Simulation summary

Compound & Symmetry & Case & Theory & Remark & Result & experiment \\
\hline
MgZn$_5$S$_6$ & #8 & Ga substitutional on Zn ($\mathrm{Ga_{Zn}}$) (site 4 of 5), 1 out of 15 & GGA-PBE & - & calculated widest gap near the Fermi level 1.928 eV; calculated gap between filled and empty levels 0.000 eV & - \\
C49 ZrSi$_2$ & - & (001) facet, 7.4 Å thick film & GGA-PBE & - & work function 4.29 eV & ZrSi2 (Cmcm): work function = 3.95 eV \\
TaMoN$_2$ & #164 & - & GGA-PBE & - & lowest optical phonon at the zone centre (negative if imaginary) 163.3 cm⁻¹ & - \\
TiMo & #65 & (100) facet, 11.1 Å thick film & GGA-PBE & - & mean distance to the nearest neighbour 2.624 Å; distance between the film's outermost nuclei 9.411 Å; shortest distance between two atoms 2.571 Å & - \\
beta-GaN & - & - & PBE0@PBE & - & calculated band gap 3.67 eV & band gap = 3.23 eV (zincblende, 298 K) \\
NbWCN & #25 & neutral C on the N site ($\mathrm{C_{N}}$), supercell size: 32 atoms & r²SCAN & - & density of states within about 0.4 eV of the Fermi level 0.145 states/eV per atom & - \\
MgBe3O4 & Cm & - & GGA-PBE & - & static dielectric constant 9.2 & - \\
IrPtGe2 & Pmn21 & (100) surface, 3.7 Å film & GGA-PBEsol & - & work function 4.83 eV & - \\
WMo$_3$N$_4$ & #164 & neutral W vacancy defect ($\mathrm{Vac_{W}}$), pure-element reservoirs, 32-atom supercell & GGA-PBE & - & formation energy -0.82 eV & - \\
cubic VFeSb & - & - & GGA-PBEsol & - & longitudinal speed of sound in a polycrystal 5.712 km/s; transverse speed of sound in a polycrystal 2.816 km/s; elastic Debye temperature 376.7 K & - \\
MgY$_2$S$_4$ & #141 & Ti substitutional on Y ($\mathrm{Ti_{Y}}$), 1 out of 8 & GGA-PBEsol & - & net spin moment of the cell 0.997 μB; largest spin moment on one atom 0.698 μB & - \\
Si6C3SnGe2 & Cm & - & r2SCAN+SOC & doubtful: it includes the strain energy of another functional's geometry & formation energy 0.37 eV per atom & - \\
In & - & (001) thin film, around 7 angstroms thick, outermost indium swapped out for iron & optB86b-vdW & doubtful & density of states within about 0.2 eV of the Fermi level 0.861 states/eV per atom & - \\
TiNiAl$_4$ & #38 & (010) facet, 7.8 Å thick film & GGA-PBE & - & density of states within about 0.2 eV of the Fermi level 0.593 states/eV per atom & - \\
low cristobalite (SiO$_2$) & - & (001) facet, 5.3 Å thick film & HSE & - & calculated band gap 4.98 eV & bulk SiO2 (quartz, P3121): band gap = 9.0 eV (approximate) \\
BeCo$_2$Si & #225 & (110) facet, 7.5 Å thick film & GGA-PBEsol & - & mean distance to the nearest neighbour 2.267 Å; distance between the film's outermost nuclei 5.783 Å; shortest distance between two atoms 2.238 Å & - \\